| formula | system | theory | remark | result |
|---|---|---|---|---|
| bare Ir(111) | band of the Ir-C stretch of CH2 bonded to C and Ir (one mode per cell) at the reacting site before the step ZnEt* → Zn* + Et* (earlier: ZnEt2 dissociates at its bond to Et), 1.0 nm² cell | GGA-PBEsol | - | mean bond distance of the stretching bonds 2.118 Å |
| adsorbate-free rutile SnO2(110) | band of the symmetric Hf-O stretch of O bonded to Hf and two Sn (mixed with the skeletal bend at Sn bonded to six O; one mode per cell) at the reacting site after the step HfCl4 → HfCl3* + Cl*, 1.3 nm² supercell | rev-vdW-DF2 | the product may have lower forms | mean bond distance of the stretching bonds 2.042 Å |
| bare Mo(110) | band of the Mo-C stretch of CH3 bonded to Mo and Si (mixed with the skeletal bend at Si bonded to three C and three Mo; one mode per cell) at the reacting site before the step F* + SiMe3* → SiMe3F (earlier: SiMe3F dissociates at its bond to F), 1.1 nm² cell | GGA-PBEsol | - | mean bond distance of the stretching bonds 2.554 Å |
| hydroxylated m-HfO2(-111) with 2.3 terminal and 2.3 bridging OH groups per nm² | band of the Si-O stretch of O bonded to Hf and Si (one mode per cell) at the reacting site after the step O-H* + SiH3(NSi2H6) → O-SiH3* + disilazane, 1.3 nm² supercell | r2SCAN+rVV10 | the product may have lower forms | mean bond distance of the stretching bonds 1.639 Å; axial component of the bond's Cartesian interatomic force constant 24.2 eV/Å² |